{"formula": "Ca₄PdO₆", "sg": "R3̄c", "xc": "LAK", "mean electron effective mass [electron masses]": 1.75}
{"formula": "Sr2ZrSnO6", "sg": "I4/m", "case": "-0.75% biaxial strain in the (001) plane", "xc": "r2SCAN", "energy relative to the unstrained cell [meV/atom]": 1.597, "mean in-plane stress, positive in tension [GPa]": -2.262}
{"formula": "NbZrC₂", "sg": "P4/mmm", "xc": "r2SCAN", "density of states within about 0.2 eV of the Fermi level [states/eV per atom]": 0.297}
{"formula": "ZrMoTi₂Si₄", "sg": "Pmmm", "xc": "PBE", "computed band gap [eV]": 0.00}
{"formula": "Hg₂PbP₂", "sg": "Cmcm", "xc": "PBEsol", "volume [Å³ per atom]": 23.2}
{"formula": "beta-NaFeO2-type zinc germanium dinitride", "case": "+1.5% shear strain between [001] and [010]", "xc": "PET-OMAD-S (machine-learned potential)", "energy relative to the unstrained cell [meV/atom]": 0.656, "shear stress [GPa]": 1.244}
{"formula": "BiSbS₃", "case": "2D sheet, +1.5% biaxial strain in its plane", "xc": "PBEsol+D3(BJ)", "energy relative to the unstrained cell [meV/atom]": 3.356, "mean in-plane stress, positive in tension [N/m]": 1.440}
{"formula": "VNbO₄", "sg": "I4̄m2", "case": "spins ferromagnetic", "xc": "PBEsol", "density of states within about 0.4 eV of the Fermi level [states/eV per atom]": 0.527, "spin polarisation near the Fermi level [%]": 86.45, "largest spin moment on one atom [μB]": 1.330}
{"formula": "B7N4P3", "sg": "R3m", "xc": "GFN1-xTB (tight binding)", "volume [Å³ per atom]": 8.4}
{"formula": "SnGe₆Si", "sg": "R3m", "case": "+2% biaxial strain in the (11-20) plane, other dimensions held", "xc": "PBEsol", "density of states within about 0.2 eV of the Fermi level [states/eV per atom]": 0.044, "energy relative to the unstrained cell [meV/atom]": 8.706, "mean in-plane stress, positive in tension [GPa]": 2.922}
{"formula": "MoPt2-type VNi₂", "case": "-1% uniaxial strain along [010]", "xc": "MEAM (force field)", "remark": "doubtful: it relaxed to a cell whose proportions differ from the given one's by over 8%", "energy relative to the unstrained cell [meV/atom]": 1.766, "uniaxial stress, positive in tension [GPa]": -4.608}
{"formula": "hexagonal delafossite ScCuO₂", "case": "-2.4% biaxial strain in the (10-10) plane", "xc": "r2SCAN", "remark": "without LO-TO splitting", "highest zone-center phonon frequency [cm⁻¹]": 798}